First-principles data

| Crystal | Space group | System | Theory | Remark | Result | measured |
|---|---|---|---|---|---|---|
| PdHfO4 | Imma | - | HSE06 | - | calculated band gap 2.20 eV | - |
| Li2Ni19Si6O32 | R3m | - | r2SCAN | - | shear modulus 101 GPa; Young's modulus 259 GPa | - |
| YRhTe | F-43m | temperature: 300 | r²SCAN+rVV10 | - | lattice thermal conductivity in its best direction at 300 K by the Boltzmann equation in r2SCAN 7.91 W/(m K); mean lattice thermal conductivity with one isotope of each element at 300 K by the Boltzmann equation in r2SCAN 8.05 W/(m K); share of the heat-carrying phonons' scattering that is by four-phonon collisions at 300 K by the Boltzmann equation in r2SCAN 10.9 %; free path beyond which half of the heat is carried at 300 K by the Boltzmann equation in r2SCAN 24.7 nm; lattice thermal conductivity along a at 300 K by the Boltzmann equation in r2SCAN 7.91 W/(m K); lattice thermal conductivity along b at 300 K by the Boltzmann equation in r2SCAN 7.91 W/(m K) | - |
| Cs4Te3S3 | P1 | - | an optimally tuned hybrid (PBE-based, with a spin-orbit correction) | - | calculated excess of the least direct gap over the band gap, by the optimally tuned hybrid 0.06 eV | - |
| MgBeBN | P-3m1 | - | r2SCAN | - | volume 8.4 Å³/atom | - |
| Sm2SbSi6N11 (110) | P4bm | - | r2SCAN | - | surface energy 1.62 J/m2 | - |
| CaSbS2F | Pca21 | - | r²SCAN+rVV10 | - | shear modulus 14 GPa; Young's modulus 37 GPa | - |
| Bi4Se5S | P21/m | - | Meep, on r²SCAN+rVV10 with the gap of HSE06 | - | wire-grid extinction ratio at 365 nm 48.7 dB; wire-grid transmittance at 365 nm 59 % | - |
| ZrTiN2 | R-3m | - | anisotropic Eliashberg theory in r²SCAN | - | superconducting temperature by anisotropic Eliashberg theory in r2SCAN 13.0 K | - |
| W2CuGa2Al3 | P-4m2 | - | revTPSS | - | formation energy -0.11 eV/atom | - |
| 1T-GeS2 | P-3m1 | - | vdW-DF-cx | - | calculated band gap 0.56 eV | GeS2 (amorphous): optical gap = 3.15 eV |
| antimony monophosphide | Pnma | temperature: 600, bands: hse06, carriers: electrons, doping: 19 | perturbation theory (r²SCAN) | - | electronic permittivity, as AMSET was given it 17.9 | - |
| ReRuOsB6 | Ama2 | - | HSE06 | - | calculated band gap 0.00 eV | - |
| BeAl9BO16 | R3m | - | HSE06 | - | calculated band gap 7.04 eV | - |
| PbThTe3 | Fddd | - | HSE06 | - | formation energy -1.03 eV/atom | - |
| ScAsSe | P4/nmm | - | r2SCAN | - | net magnetic moment 0.00 μB/atom | - |
| Li2CdGeS4 | I-42m | - | r2SCAN | - | formation energy -1.00 eV/atom | - |
| RbLiN2 | Pmmm | - | r2SCAN | - | net magnetic moment 0.00 μB/atom | - |
| Cs2Cd2InAlTe6 | C2 | - | HSE06 | - | formation energy -0.82 eV/atom | - |
| CaAl2SiS6 | P1 | - | HSE06 | - | highest vibration at Γ, without the longitudinal shift, in HSE06 564 cm⁻¹; scattering efficiency of the strongest Raman line above 50 cm⁻¹ in HSE06 354.0 10⁻⁹ per cm and steradian; scattering efficiency of all the Raman lines above 50 cm⁻¹, longitudinal ones aside, in HSE06 1076.1 10⁻⁹ per cm and steradian; share of the strongest Raman line in the spectrum's area, in HSE06 33 %; frequency of the strongest Raman line in HSE06 318 cm⁻¹ | - |
| aluminium orthoborate | C2/c | - | r2SCAN | - | calculated band gap 5.70 eV | - |
| 3R-moly disulfide | - | carriers: holes | PBEsol, with HSE06's band energies | - | hole mobility from full matrix elements, along the best axis 550 cm²/(V s); hole mobility in the basal plane 550 cm²/(V s); hole mobility along c, where the crystal is tetragonal, trigonal or hexagonal 250 cm²/(V s); weighted hole mobility, the mobility times the density-of-states mass to the power 3/2 210 cm²/(V s); momentum relaxation time of holes 160 fs; size of the Seebeck coefficient with 10¹⁸ holes per cm³, by that model 400 μV/K | - |
| CaCu7O8 | P42/m | - | r²SCAN+U | - | largest atomic moment 0.67 μB; magnetisation 0.07 T; lead of parallel spins over the best other order -53 meV per magnetic atom | - |
| zircon-type holmium vanadate | - | - | r²SCAN+rVV10 | 4f moments left out | net magnetic moment 0.00 μB/atom | - |
| barium cobalt arsenate | R-3 | - | r²SCAN+U | - | calculated band gap 2.95 eV | - |
| PtAuInBi | P-6m2 | - | r2SCAN | - | net magnetic moment 0.00 μB/atom | - |
| LiMg2Nb3B12 (0001) | P6/mmm | - | r2SCAN | - | surface energy 1.49 J/m2 | - |
| Ce2Ta3Nb3S12 | R32 | - | r2SCAN | - | volume 21.2 Å³/atom | - |
| CdAlBiTe | R3m | - | r²SCAN+rVV10 | - | bulk modulus 44 GPa | - |
| platinous iodide | I4/mmm | - | r2SCAN | - | net magnetic moment 0.00 μB/atom | - |
| CuV3O8 | P-1 | - | r2SCAN | - | formation energy -2.23 eV/atom | - |
| Zn3GaAl4 | R-3m | - | r2SCAN | - | shear modulus 26 GPa; Young's modulus 70 GPa | - |